r2SCAN run on a-InGaZnO₄ (cooling rate 3 K/ps), O atom (bonded to 1 In and 3 Zn at 1.93 to 2.16 Å), defect-free, quenched sample 4 (remark: such values missed their lab check; a learned potential made the glass; the sign means little, as η is near 1) finished: quadrupole coupling C_Q of ¹⁷O = -2.44 MHz, field-gradient asymmetry η = 0.92
HSE06 on r2SCAN geometries run on In-Ga-Zn oxide (amorphous, 2:1:1 metal atomic ratio), O atom (neighbours In at 2.05 Å (which has 5 O), In at 2.15 Å (5 O), Zn at 2.20 Å (4 O), In at 2.23 Å (6 O); 2.61 Å from the defect) at interstitial H (charge -1; as H on metal; nearest metals Zn at 1.7 Å, In at 1.9 Å, In at 2.6 Å, Zn at 2.7 Å and In at 3.0 Å) (remark: such values missed their lab check; a learned potential made the glass; usually not the lowest form at this charge) finished: quadrupole coupling C_Q of ¹⁷O = 3.63 MHz, field-gradient asymmetry η = 0.70
r2SCAN run on amorphous In2O3, O atom (bonded to 3 In; to 4 In without the defect; 2.03 Å from the defect) at an O vacancy (charge +2; the missing O was bonded to 3 In; nearest metals In at 2.1 Å, In at 2.5 Å, In at 3.3 Å, In at 3.4 Å and In at 3.5 Å) (remark: such values missed their lab check; a learned potential made the glass; includes a lasting rearrangement of the glass; the sign means little, as η is near 1) finished: quadrupole coupling C_Q of ¹⁷O = 3.78 MHz, field-gradient asymmetry η = 1
r2SCAN run on In-Zn-O in the amorphous phase (In:Zn at. ratio 1:1), O atom (bonded to 3 In at 2.07 to 2.15 Å), defect-free, quenched sample 3 (remark: such values missed their lab check; a learned potential made the glass) finished: quadrupole coupling C_Q of ¹⁷O = 2.67 MHz, field-gradient asymmetry η = 0.38
HSE06 on r2SCAN geometries run on In-Ga-Zn oxide (amorphous, 5:1:6 metal atomic ratio), O atom (bonded to 2 In, 1 Ga and 1 Zn; 3.31 Å from the defect) at an O vacancy (charge 0; the missing O was bonded to 1 In and 3 Zn; nearest metals In at 1.5 Å, Zn at 1.5 Å, Zn at 2.4 Å, Zn at 2.9 Å and In at 3.5 Å) (remark: such values missed their lab check; a learned potential made the glass; it may ionize in a larger cell) finished: quadrupole coupling C_Q of ¹⁷O = -1.43 MHz
HSE06 on r2SCAN geometries run on amorphous In-Ga-Zn oxide (In:Ga:Zn = 1:1:4), O atom (bonded to 1 In and 3 Zn at 1.98 to 2.05 Å), defect-free, quenched sample 3 (remark: such values missed their lab check; a learned potential made the glass) finished: quadrupole coupling C_Q of ¹⁷O = 2.07 MHz
HSE06 on r2SCAN geometries run on In-Ga-O in the amorphous phase (In:Ga at. ratio 1:1), O atom (bonded to 1 In and 3 Ga; 2.54 Å from the defect) at an O vacancy holding one H (charge -1; as H on metal; the missing O was bonded to 3 In and 1 Ga; nearest metals Ga at 1.7 Å, In at 1.8 Å, In at 2.5 Å, Ga at 3.6 Å and Ga at 3.7 Å) (remark: such values missed their lab check; a learned potential made the glass; metals trap two of the electrons, and in HSE06 such forms are almost never as stable as charge +1) finished: quadrupole coupling C_Q of ¹⁷O = -3.53 MHz
r2SCAN run on Ga-Zn-O in the amorphous phase (Ga:Zn at. ratio 1:1), O atom (bonded to 2 Ga and 1 Zn; 3.38 Å from the defect) at interstitial H (charge -1; as H on metal; nearest metals Zn at 1.7 Å, Zn at 1.9 Å, Ga at 2.4 Å, Ga at 3.2 Å and Zn at 3.3 Å) (remark: such values missed their lab check; a learned potential made the glass; usually not the lowest form at this charge) finished: quadrupole coupling C_Q of ¹⁷O = 4.87 MHz, field-gradient asymmetry η = 0.79
r2SCAN with semicore states run on Ga₂O₃ in the amorphous phase, O atom (bonded to 3 Ga at 1.83 to 1.92 Å), defect-free, quenched sample 3 (remark: such values missed their lab check; a learned potential made the glass) finished: quadrupole coupling C_Q of ¹⁷O = 5.36 MHz
LAK on r2SCAN geometries run on In-Ga-Zn oxide (amorphous, 3:1:2 metal atomic ratio), O atom (bonded to 2 In and 1 Zn at 1.90 to 2.06 Å), defect-free, quenched sample 3 (remark: such values missed their lab check; a learned potential made the glass) finished: quadrupole coupling C_Q of ¹⁷O = 5.35 MHz
LAK on r2SCAN geometries run on In-Ga-Zn oxide (amorphous, 1:1:2 metal atomic ratio), O atom (bonded to 1 In, 1 Ga and 2 Zn; 3.21 Å from the defect) at an O vacancy holding two H (charge 0; as two H on metals; the missing O was bonded to 1 In, 1 Ga and 2 Zn; nearest metals In at 1.9 Å, Zn at 2.4 Å, Zn at 2.4 Å, Ga at 2.7 Å and Zn at 3.4 Å) (remark: such values missed their lab check; a learned potential made the glass; includes a lasting rearrangement of the glass) finished: quadrupole coupling C_Q of ¹⁷O = 2.80 MHz
LAK on r2SCAN geometries run on In-Ga-Zn oxide (amorphous, 1:2:1 metal atomic ratio), O atom (bonded to 3 In and 1 Ga; 3.60 Å from the defect) at an O vacancy holding two H (charge +2; as one H on metal and a hydroxyl; the missing O was bonded to 1 In, 2 Ga and 1 Zn; nearest metals Ga at 1.7 Å, Ga at 2.2 Å, In at 2.4 Å, Zn at 2.5 Å and Zn at 3.6 Å) (remark: such values missed their lab check; a learned potential made the glass) finished: quadrupole coupling C_Q of ¹⁷O = -2.58 MHz
r2SCAN with semicore states run on In-Ga-Zn oxide (amorphous, 2:2:1 metal atomic ratio), O atom (bonded to 3 In and 1 Zn at 2.06 to 2.29 Å), defect-free, quenched sample 3 (remark: such values missed their lab check; a learned potential made the glass) finished: quadrupole coupling C_Q of ¹⁷O = 1.98 MHz
r2SCAN run on amorphous In-Ga-Zn oxide (In:Ga:Zn = 4:2:3), O atom (bonded to 2 In, 1 Ga and 1 Zn at 1.93 to 2.17 Å), defect-free, quenched sample 6 (remark: such values missed their lab check; a learned potential made the glass; the sign means little, as η is near 1) finished: quadrupole coupling C_Q of ¹⁷O = 2.35 MHz, field-gradient asymmetry η = 0.90
LAK on r2SCAN geometries run on amorphous In-Ga-Zn oxide (In:Ga:Zn = 3:1:1), O atom (bonded to 2 In and 1 Zn; 3.42 Å from the defect) at interstitial H (charge -1; as H on metal; nearest metals In at 1.9 Å, In at 2.1 Å, In at 2.9 Å, In at 3.2 Å and In at 3.7 Å) (remark: such values missed their lab check; a learned potential made the glass; usually not the lowest form at this charge; includes a lasting rearrangement of the glass) finished: quadrupole coupling C_Q of ¹⁷O = -4.41 MHz
HSE06 on r2SCAN geometries run on In-Zn-O in the amorphous phase (In:Zn at. ratio 1:3), O atom (bonded to 3 Zn; 3.50 Å from the defect) at an O vacancy holding one H (charge -1; as H on metal; the missing O was bonded to 4 Zn; nearest metals Zn at 1.3 Å, Zn at 1.7 Å, Zn at 1.7 Å, Zn at 2.8 Å and In at 3.3 Å) (remark: such values missed their lab check; a learned potential made the glass; it may ionize in a larger cell; metals trap two of the electrons, and in HSE06 such forms are almost never as stable as charge +1; includes a lasting rearrangement of the glass) finished: quadrupole coupling C_Q of ¹⁷O = 4.57 MHz
HSE06 on r2SCAN geometries run on In-Ga-Zn oxide (amorphous, 1:3:6 metal atomic ratio), O atom (bonded to 1 In and 2 Ga at 1.88 to 2.13 Å), defect-free, quenched sample 1 (remark: such values missed their lab check; a learned potential made the glass) finished: quadrupole coupling C_Q of ¹⁷O = 5.62 MHz
LAK on r2SCAN geometries run on In-Ga-Zn oxide (amorphous, 4:1:1 metal atomic ratio), O atom (bonded to 4 In; 3.90 Å from the defect) at interstitial H (charge -1; as a hydroxyl; nearest metals In at 2.5 Å, Zn at 2.6 Å, In at 2.7 Å, In at 2.7 Å and In at 3.0 Å) (remark: such values missed their lab check; a learned potential made the glass; it may ionize in a larger cell; metals trap two of the electrons, and in HSE06 such forms are almost never as stable as charge +1) finished: quadrupole coupling C_Q of ¹⁷O = -1.78 MHz
HSE06 on r2SCAN geometries run on In-Ga-Zn oxide (amorphous, 5:1:3 metal atomic ratio), O atom (bonded to 4 In; 3.28 Å from the defect) at interstitial H (charge -1; as a hydroxyl; nearest metals Zn at 2.6 Å, In at 2.8 Å, In at 2.9 Å, In at 3.1 Å and In at 3.1 Å) (remark: such values missed their lab check; a learned potential made the glass; metals trap two of the electrons, and in HSE06 such forms are almost never as stable as charge +1; includes a lasting rearrangement of the glass) finished: quadrupole coupling C_Q of ¹⁷O = 2.09 MHz
HSE06 on r2SCAN geometries run on amorphous Ga-Zn oxide (Ga:Zn = 1:2), O atom (bonded to 2 Ga and 1 Zn; 2.84 Å from the defect) at interstitial H (charge -1; as a hydroxyl; nearest metals Ga at 2.3 Å, Ga at 2.5 Å, Ga at 2.6 Å, Zn at 3.1 Å and Zn at 3.1 Å) (remark: such values missed their lab check; a learned potential made the glass; metals trap two of the electrons, and in HSE06 such forms are almost never as stable as charge +1; the sign means little, as η is near 1) finished: quadrupole coupling C_Q of ¹⁷O = 4.36 MHz
HSE06 on r2SCAN geometries run on In-Ga-O in the amorphous phase (In:Ga at. ratio 1:2), O atom (bonded to 1 In and 2 Ga; 3.34 Å from the defect) at an O vacancy (charge 0; the missing O was bonded to 2 In and 2 Ga; nearest metals Ga at 1.8 Å, In at 1.8 Å, Ga at 2.2 Å, In at 2.8 Å and Ga at 3.5 Å) (remark: such values missed their lab check; a learned potential made the glass; includes a lasting rearrangement of the glass) finished: quadrupole coupling C_Q of ¹⁷O = 4.88 MHz
r2SCAN run on In-Ga-O in the amorphous phase (In:Ga at. ratio 2:1), O atom (bonded to 4 In; 2.89 Å from the defect) at interstitial H (charge -1; as a hydroxyl; nearest metals Ga at 2.4 Å, In at 2.6 Å, In at 2.6 Å, Ga at 2.8 Å and In at 2.9 Å) (remark: such values missed their lab check; a learned potential made the glass; metals trap two of the electrons, and in HSE06 such forms are almost never as stable as charge +1) finished: quadrupole coupling C_Q of ¹⁷O = -2.20 MHz, field-gradient asymmetry η = 0.43
r2SCAN with semicore states run on In-Ga-O in the amorphous phase (In:Ga at. ratio 1:5), O atom (bonded to 1 In and 2 Ga at 1.80 to 2.22 Å), defect-free, quenched sample 1 (remark: such values missed their lab check; a learned potential made the glass) finished: quadrupole coupling C_Q of ¹⁷O = 5.61 MHz